Simulation summary

Crystal, Space group, System, Functional, Remark, Electron effective mass m* [m_0]
Ge2PbCl7F, #8, in the Ge2SnCl7F lattice, HSE06 hybrid DFT, -, 0.79
α-SnSe, #62, shear strain of +2.25% between the [010] and [001] directions, vdW-DF2, -, 0.22
Hf2Sn3S6Se4, #156, -, DFT-LDA, -, 0.50
ordered SnSe1.25S0.75, #6, -, rVV10, doubtful, 0.34
Ge3S5Se, R3, -, rMS-RPBEl, -, 0.36
cyclohexasulfur (S), -, "(0001) in-plane biaxial strain of +2.25%, no out-of-plane cell relaxation", r2SCAN meta-GGA, -, 1.39
cubic Pb2ScTaO6, Fm-3m, -, DFT (PBEsol), -, 0.27
chloranil (C6Cl4O2), -, under 1.5 GPa pressure, HLE16, doubtful, 3.47
C7H6N4O, P-1, -, r²SCAN+D3(BJ), doubtful, 5.19
Sc2VPO8, I-4m2, at 6 GPa, r2SCAN meta-GGA, -, 1.57
Tl2PuCl6, #164, -, HLE17, doubtful, 2.69
BaFeTeO6, #149, -, r2SCAN meta-GGA, doubtful, 3.35
SrAu2Se2, #15, -, r2SCAN meta-GGA, -, 0.29
InB2N3, #176, -, rVV10, -, 0.32
CsTiSe2, #15, biaxially strained by -1% in the (100) plane, HSE06 hybrid DFT, doubtful, 1.73
ScNbO4, #65, "+1.6% strain along the [100] axis, no transverse cell relaxation", DFT (PBEsol), -, 0.80
C10H8I2N2Pt, #15, under 6 GPa pressure, r2SCAN meta-GGA, doubtful, 2.46
Y2SnGeO7, #8, -, r2SCAN meta-GGA, -, 0.46
AgCdSbS4, #82, -, EV93, -, 0.39
ZrSn4S4Se6, P3m1, -, rev-vdW-DF2, -, 0.44
Rb2MgCdF6, #225, biaxially strained by -2% in the (001) plane, r2SCAN meta-GGA, -, 0.54
C7H6FN3O4S2, P1, -, r²SCAN+D3(BJ), doubtful, 5.36
C2HgN2, #122, under 6 GPa pressure, HSE06+D3, -, 1.06
ordered MgSe0.125Te0.875, #25, -, HSE06 hybrid DFT, -, 0.21